Calculated properties

ZrNbNiSi2 (space group C2/m) / r²SCAN / modulus of rigidity (G): 106 GPa / modulus of elasticity in tension: 267 GPa / Poisson's ratio σ: 0.26 / D_calc: 6.60 g/cm³ / bulk modulus: 186 GPa / A^U: 0.18
Y₄AlSi₄ (space group C2/m) / r²SCAN / modulus of rigidity (G): 64.9 GPa / modulus of elasticity in tension: 158 GPa / Poisson's ratio σ: 0.21 / D_calc: 4.35 g/cm³ / bulk modulus: 91.9 GPa / A^U: 0.24
YCu₄Ge₂ (space group Cmmm) / r²SCAN / modulus of rigidity (G): 53.5 GPa / modulus of elasticity in tension: 139 GPa / Poisson's ratio σ: 0.30 / D_calc: 7.59 g/cm³ / bulk modulus: 117 GPa / A^U: 0.72
Y₃Mg₂Pd₃In (space group Amm2) / r²SCAN / modulus of rigidity (G): 24.8 GPa / modulus of elasticity in tension: 67.7 GPa / Poisson's ratio σ: 0.36 / D_calc: 6.37 g/cm³ / bulk modulus: 81.6 GPa / A^U: 0.74
SrCaZn₂Sn₂ (space group P3̄m1) / r²SCAN / modulus of rigidity (G): 34.9 GPa / modulus of elasticity in tension: 83.1 GPa / Poisson's ratio σ: 0.19 / D_calc: 5.17 g/cm³ / bulk modulus: 40.4 GPa / A^U: 0.78
DyFe₂B₂ (space group I4/mmm) / r²SCAN / modulus of rigidity (G): 86.7 GPa / modulus of elasticity in tension: 217 GPa / Poisson's ratio σ: 0.25 / D_calc: 8.32 g/cm³ / bulk modulus: 132 GPa / A^U: 2.8
SrLaRu₂Si₂ (space group P4mm) / r²SCAN / modulus of rigidity (G): 37.0 GPa / modulus of elasticity in tension: 88.3 GPa / Poisson's ratio σ: 0.19 / D_calc: 5.96 g/cm³ / bulk modulus: 27.3 GPa / A^U: 4.9
Sr₄MgIn (space group P4/mmm) / r²SCAN / modulus of rigidity (G): 12.6 GPa / modulus of elasticity in tension: 30.9 GPa / Poisson's ratio σ: 0.22 / D_calc: 3.22 g/cm³ / bulk modulus: 18.4 GPa / A^U: 0.48
VCr3Rh4 (space group I4/mmm) / r²SCAN / modulus of rigidity (G): 96.5 GPa / modulus of elasticity in tension: 248 GPa / Poisson's ratio σ: 0.28 / D_calc: 9.44 g/cm³ / bulk modulus: 191 GPa / A^U: 1.0
Pd₇Pt₄Ag (space group P3̄m1) / r²SCAN / modulus of rigidity (G): 58.4 GPa / modulus of elasticity in tension: 160 GPa / Poisson's ratio σ: 0.37 / D_calc: 14.9 g/cm³ / bulk modulus: 199 GPa / A^U: 1.1
BaNi₂Zn (space group R3̄m) / r²SCAN / modulus of rigidity (G): 25.7 GPa / modulus of elasticity in tension: 68.2 GPa / Poisson's ratio σ: 0.33 / D_calc: 6.44 g/cm³ / bulk modulus: 63.2 GPa / A^U: 3.4
Ca4Bi3 (space group I-43d) / r²SCAN+rVV10 / modulus of rigidity (G): 18.8 GPa / modulus of elasticity in tension: 48.5 GPa / Poisson's ratio σ: 0.29 / D_calc: 5.92 g/cm³ / bulk modulus: 39.1 GPa / A^U: 0.38
Sc4Pt2AgZn (space group R-3m) / r²SCAN / modulus of rigidity (G): 42.7 GPa / modulus of elasticity in tension: 114 GPa / Poisson's ratio σ: 0.34 / D_calc: 8.44 g/cm³ / bulk modulus: 118 GPa / A^U: 0.39
CaY2SnO6 (space group R3) / r²SCAN / modulus of rigidity (G): 63.2 GPa / modulus of elasticity in tension: 165 GPa / Poisson's ratio σ: 0.30 / D_calc: 5.17 g/cm³ / bulk modulus: 134 GPa / A^U: 0.23
MnPd4Au (space group C2/m) / r²SCAN / modulus of rigidity (G): 52.7 GPa / modulus of elasticity in tension: 143 GPa / Poisson's ratio σ: 0.36 / D_calc: 12.2 g/cm³ / bulk modulus: 165 GPa / A^U: 1.2
SrGeWO₆ (space group P312) / r²SCAN / modulus of rigidity (G): 48.2 GPa / modulus of elasticity in tension: 126 GPa / Poisson's ratio σ: 0.31 / D_calc: 6.05 g/cm³ / bulk modulus: 98.5 GPa / A^U: 1.6